r²SCAN predicts that Ti₂MnFe₃Ge₂ (space group P-4m2) has a ΔE_f of -0.24 eV/atom.
r²SCAN predicts that NbRh₄Ga₃ (space group Pmmm) has a ΔE_f of -0.60 eV/atom.
r²SCAN gives CsKGa₂O(BO₃)₂ (space group C222₁) a ΔE_f of -2.29 eV/atom.
r²SCAN gives MgGe(BO₃)₂ (space group R-3) a ΔE_f of -2.48 eV/atom.
r²SCAN gives ScHf₅C₆ (space group C2/m) a ΔE_f of -0.99 eV/atom.
r²SCAN+rVV10 gives NaCr₄Ru(CO)₂₀(C₂HNF₂)₃(CN)F₂ (space group P1) a ΔE_f of -0.74 eV/atom.
r²SCAN gives CuSc₇Zr₈N₁₆ (space group P-3m1) a ΔE_f of -1.96 eV/atom.
r²SCAN predicts that Ca₄Lu₂O₇ (space group R-3m) has a ΔE_f of -3.42 eV/atom.
HSE06 predicts that Sr3Lu(BO3)3 (space group R-3) has a ΔE_f of -3.04 eV/atom.
r²SCAN gives MgHf₂N₃ (space group P-3m1) a ΔE_f of -1.74 eV/atom.
r²SCAN gives MgTi3C2N2 (space group P-3m1) a ΔE_f of -1.27 eV/atom.
r²SCAN0 predicts that CaLu₅Sc₅SiO₁₈ (space group Pmc2₁) has a ΔE_f of -3.74 eV/atom.
r²SCAN+U predicts that NiMnGe₂O₆ (space group R-3) has a ΔE_f of -1.83 eV/atom.
r²SCAN predicts that Th2ZrO6 (space group P-3m1) has a ΔE_f of -3.96 eV/atom.
r²SCAN+U predicts that Ra₃Mo₂O₉ (space group R-3m) has a ΔE_f of -2.63 eV/atom.
r²SCAN predicts that TiTa₂Nb₂Ni₁₄Te (space group P-4m2) has a ΔE_f of -0.32 eV/atom.